DFT-r2SCAN predicts that monoclinic Cu2SiS3 [Cc] has a density of 3.99 g/cm³, an energy above competing phases of 6 meV/atom and a cohesive energy of 4.10 eV/atom. Experimentally, Cu2SiS3 (Cc) has a density of 3.63 g/cm³ (low-temperature). DFT-r2SCAN predicts that PdCuH2 [R-3m] has a density of 8.93 g/cm³, an energy above competing phases of 130 meV/atom, a cohesive energy of 3.11 eV/atom and a states at Fermi level of 0.16 per eV per atom. DFT-r2SCAN predicts that RbAgBi₃ [I4mm] has a density of 7.95 g/cm³, an energy above competing phases of 65 meV/atom, a cohesive energy of 2.24 eV/atom and a states at Fermi level of 0.30 per eV per atom. r2SCAN+rVV10 gives Tl₂Se₃Cl₂ [P2] a density of 6.03 g/cm³ and a cohesive energy of 2.86 eV/atom. r2SCAN+rVV10 predicts that Bi2MgTe3I2 [P-3m1] has a density of 6.30 g/cm³, an energy above competing phases of 13 meV/atom and a cohesive energy of 2.78 eV/atom. DFT-r2SCAN predicts that Ca₂YCd₂ [P4/mbm] has a density of 4.31 g/cm³, an energy above competing phases of 99 meV/atom, a cohesive energy of 2.31 eV/atom and a states at Fermi level of 1.04 per eV per atom. DFT-r2SCAN predicts that Cs₃Pb₂F₇ [Pc] has a density of 5.54 g/cm³, an energy above competing phases of 4 meV/atom and a cohesive energy of 3.88 eV/atom. r2SCAN+rVV10 gives BiRe3O12 [P63/m] a density of 6.35 g/cm³, an energy above competing phases of -64 meV/atom and a cohesive energy of 5.49 eV/atom. DFT-r2SCAN predicts that RhSn [P-62m] has a density of 9.45 g/cm³, an energy above competing phases of -56 meV/atom, a cohesive energy of 4.84 eV/atom and a states at Fermi level of 0.22 per eV per atom. r2SCAN+rVV10 predicts that RbLiCl₂ [Cmcm] has a density of 2.60 g/cm³, an energy above competing phases of -2 meV/atom and a cohesive energy of 3.48 eV/atom. DFT-r2SCAN predicts that Re2Pt2B [P63/mmc] has a density of 19.30 g/cm³, a cohesive energy of 6.73 eV/atom and a states at Fermi level of 0.608 per eV per atom. DFT-r2SCAN gives AgBi₂ [I4/mcm] a density of 10.95 g/cm³, a cohesive energy of 2.31 eV/atom and a states at Fermi level of 0.387 per eV per atom. DFT-r2SCAN gives Ti₂ReC [P4/mmm] a density of 9.14 g/cm³, a cohesive energy of 6.68 eV/atom and a states at Fermi level of 0.673 per eV per atom. DFT-r2SCAN gives CaLaNi₂N₂ [P-4m2] a density of 5.77 g/cm³, a cohesive energy of 5.02 eV/atom and a states at Fermi level of 0.207 per eV per atom. r2SCAN+rVV10 predicts that SrGa₂Te₄ [I-4] has a density of 5.15 g/cm³ and a cohesive energy of 3.39 eV/atom. DFT-r2SCAN gives Ti₃NbPb₂C₂ [P3m1] a density of 8.88 g/cm³, an energy above competing phases of 23 meV/atom, a cohesive energy of 5.77 eV/atom and a states at Fermi level of 0.61 per eV per atom.